DFT results

Compound & Space group & System & Theory & Remark & Conduction-band effective mass [m0] \\
\hline
Cs2In2As2O & C2/m, monoclinic & - & HSE12 & - & 0.19 \\
In6TeS2Se3 & Cm, monoclinic & - & r2SCAN+D3(BJ) & - & 0.14 \\
magnesium boronitride (Mg3BN3) & P6_3/m, hexagonal & - & r2SCAN+D4 & - & 0.33 \\
ordered IrSbTe0.75S0.25 & R3, rhombohedral & - & r²SCAN & - & 0.44 \\
WMo2S6 & Cm, monoclinic & - & DFT-LDA & doubtful & 0.61 \\
CdAlSbS & R3m, rhombohedral & - & HISS & - & 0.19 \\
BiSb3SeTe5 & Cm, monoclinic & 2D form, thickness 1 layer & DFT-LDA & - & 0.10 \\
SbSeCl & C2/m, monoclinic & 2D form, 2L & r2SCAN+D3(BJ) & doubtful & 0.28 \\
Pb3ZnSTe3 & Amm2, orthorhombic & - & GAM & doubtful: it relaxed to a cell whose proportions differ from the given one's by over 8% & 0.25 \\
Sc2BiSbSe6 & Cm, monoclinic & - & rVV10 & - & 0.42 \\
ScIn2N3 & Immm, orthorhombic & - & r²SCAN & - & 0.15 \\
MnAuO3 & P21/m & - & HSE & not the ground state & 1.03 \\
Pb5SnTe6 & C2/m & - & BEEF-vdW & doubtful & 0.14 \\
ordered Mg0.6Hg0.4Se0.1S0.1Te0.8 & Pm, monoclinic & - & r²SCAN & - & 0.09 \\
ordered W0.8Mo0.2S1.4Se0.6 & Cm, monoclinic & - & DFT-LDA & doubtful & 0.58 \\
InGaSe3 & C2/m, monoclinic & 2D form, 2L & HSE06+D3(BJ) & - & 0.20 \\
scheelite-type strontium chromate(VI) & - & - & r2SCAN+rVV10 & - & 2.12 \\
YAsO4 & P6222 & - & r²SCAN & - & 0.65 \\
YSc3AlN5 & Imm2 & - & r²SCAN & doubtful & 0.30 \\
AuAlClBr3 & P1, triclinic & - & r2SCAN+D4 & - & 0.44 \\
ordered Al0.25Ga0.75SF & P3m1, trigonal & - & HSE06+D3 & - & 0.30 \\
caesium bifluoride (CsHF2) & C2/m, monoclinic & - & optPBE-vdW & - & 0.57 \\
TiAuAl & F-43m, cubic & - & r2SCAN+SOC & - & 0.78 \\
InSbS3 & C2/m, monoclinic & - & rVV10 & - & 0.42 \\
calcium pyrovanadate (Ca2V2O7) & C2/m, monoclinic & - & MVS & doubtful & 2.16 \\
KAgF6 & R-3m, rhombohedral & - & r²SCAN & doubtful & 2.60 \\
ordered Cd0.6Zn0.4S0.6Te0.4 & Cm, monoclinic & - & r2SCAN+D3(BJ)-ATM+SOC & - & 0.13 \\
FrNa2AsS4 & I-42m, tetragonal & - & SCAN+rVV10 & - & 0.91 \\
ordered Cd0.8Hg0.2S & Imm2, orthorhombic & - & WC & - & 0.09 \\
ordered GeS0.25Se0.75 & Cmc2_1, orthorhombic & - & HLE16 & - & 0.32 \\
MgCd2Zn5O8 & Pm & - & AM05 & - & 0.14 \\
InRhF6 & C2/m & - & SCAN & doubtful & 1.81 \\